Calculated properties

When LuGeNO2 in Imma (on the lattice of LaGeNO2) is calculated with HSE06, the calculated bandgap is 1.9 eV.

When Ba2MgF6 in I4/mmm (+1.5% biaxial strain in the (001) plane) is calculated with r2SCAN, the a-axis length is 4.094 Å, the lattice parameter c is 16.13 Å, the crystal density is 5.072 g/cm3, the mean distance to the closest neighbouring atom is 2.247 Å, the shortest Ba–neighbor distance in the first coordination shell is 2.599 Å and the distance from Ba to its farthest first-shell neighbor is 3.179 Å.

We ran PBEsol on Hf₂Zr₂O in P-3m1 and found that its DOS near EF (about ±0.2 eV) is 0.835 states/eV per atom.

We ran r2SCAN on La2Pd2GeAs in P-6m2 and found that its a-axis length is 4.369 Å, its lattice parameter c is 8.291 Å, its crystal density is 7.734 g/cm3 and its mean distance to the closest neighbouring atom is 2.766 Å.